Simulation summary

MgTa2O6(100) (P4_2/mnm) with a MgF2(100) (P4_2/mnm) overlayer
functional: r²SCAN+rVV10
work of separation: 2.23 J/m2
d_min (film–substrate): 1.99 angstrom
interfacial dipole energy: 0.154 eV

Fm-3m KF(100) on Pm-3m SrTiO3(100)
functional: r²SCAN+rVV10
work of separation: 1.80 J/m2
d_min (film–substrate): 2.07 angstrom
interfacial dipole energy: -2.26 eV

Fm-3m ScAs(100) on Pm-3m TmIn3(110)
functional: r²SCAN+rVV10
work of separation: 1.29 J/m2
d_min (film–substrate): 2.78 angstrom
contact potential difference Φ(ScAs) − Φ(TmIn3): 0.715 eV

Fm-3m Cu(111) on P-6m2 WC(10-11), fit 3
functional: r²SCAN+rVV10
work of separation: 3.54 J/m2
d_min (film–substrate): 2.15 angstrom
contact potential difference Φ(Cu) − Φ(WC): 0.757 eV

WB(001) (I4_1/amd) with a W(100) (Im-3m) overlayer
functional: r²SCAN+rVV10
work of separation: 6.44 J/m2
d_min (film–substrate): 2.36 angstrom
contact potential difference Φ(W) − Φ(WB): -0.424 eV

AlN(0001)B (P6_3mc) with a HfB2(0001) (P6/mmm) overlayer, lattice match 2
functional: r²SCAN+rVV10
remark: this method failed a lab check: work of separation
work of separation: 4.72 J/m2

PrSF(001) (P4/nmm) with a NaCl(100) (Fm-3m) overlayer
functional: r²SCAN+rVV10
work of separation: 0.698 J/m2
d_min (film–substrate): 2.67 angstrom
interfacial dipole energy: -1.43 eV

Fm-3m K2SnCl6(100) on Pmc21 AlGaN2(010) [wurtzite (10-10)]
functional: r²SCAN+rVV10
work of separation: 0.470 J/m2
d_min (film–substrate): 2.47 angstrom
interfacial dipole energy: -2.33 eV

SiGe(110) (F-43m) with a BPO4(100) (I-4) overlayer
functional: r²SCAN+rVV10
work of separation: 0.561 J/m2
d_min (film–substrate): 1.73 angstrom
interfacial dipole energy: 0.624 eV

BP(111)B (F-43m) with a BN(0001) (P6_3/mmc) overlayer
functional: r²SCAN+rVV10
work of separation: 0.368 J/m2
d_min (film–substrate): 2.88 angstrom
interfacial dipole energy: -0.500 eV

P63mc CdS(11-20) on P-3m1 MgCl2(0001)
functional: r²SCAN+rVV10
work of separation: 0.159 J/m2
d_min (film–substrate): 3.43 angstrom
interfacial dipole energy: 0.142 eV

Pm-3m KMgF3(110) on P42/mnm SnO2(100)
functional: r²SCAN+rVV10
work of separation: 1.51 J/m2
d_min (film–substrate): 2.07 angstrom
interfacial dipole energy: -1.14 eV